DFT results

RuCoNi (No. 11) by PBEsol → net moment 0.47 μB/atom
Rb2Mn3GeF12 (R-3m) by PBE+U → net moment 0.28 μB/atom